Simulation summary

When the band of the bend of OH bonded to Hf and Si (mixed with the Si-O stretch of OH bonded to Si; one mode per cell) at the reacting site before the step O-H* + O-Hf(OMe)3* → (O)2Hf(OMe)2* + MeOH (earlier: Hf(OMe)4 monomer binds at O-H and loses OMe as MeOH) on amorphous SiO2 with 4.1 OH/nm² (1.5 nm² per periodic cell) is calculated with PBEsol (remark: not checked against measurements; one small patch, and a learned potential made the glass), the infrared intensity (per cell, field normal to the surface) is 73 km/mol.